crystal	space group	case	functional	remark	result
fluorinated monoclinic HfO2(-111) with 18.3 × 10¹⁴ F atoms/cm²	-	recoil ejection of O from the surface, kick along the outward normal to the O atom, which has 3 O-Hf bonds to the surface and lies 1.84 Å below the highest atom, 1.31 nm² cell at 0 K	r2SCAN+rVV10 on r2SCAN geometries	not checked against measurements	energy cost of removing a neutral oxygen atom with all atomic positions fixed 10.01 eV
tetragonal STO	-	technetium atom occupying a titanium lattice site, net spin 0 μB at charge +3 and 1 μB at charge +2	HISS + one-dimensional multiphonon theory with HSE06 coupling	depends on the cell's size; may include a distortion of the host itself; other routes probably dominate; such values missed their lab check badly, and real capture can be far faster	hole capture cross-section σp at 300 K via direct multiphonon emission, defect charge q = +2 before capture 2.3e-17 cm²
amorphous SiOₓ with x = 1.5 (modelled as Si44O66)	-	one HF molecule, at one cell's lowest site, centred 2.51 Å from the nearest atom of the undisturbed glass, closest contact H to O 1.59 Å	PBE0-D3(BJ) on r2SCAN+rVV10 geometries	not checked against measurements; the glass is a bond-switching model	solution energy (relative to the free gas, negative if bound) -0.44 eV
AlMo3	Pm-3n, No. 223	gallium atom occupying an aluminum lattice site, rich limits set by the pure elements or spontaneous vacancies, ignoring other compounds	RPBE on r2SCAN geometries	not checked against measurements	defect formation energy of dissolved Ga, Mo-rich chemical potentials, bulk Ga reference -0.60 eV; defect formation energy of dissolved Ga, Al-rich chemical potentials, bulk Ga reference 0.32 eV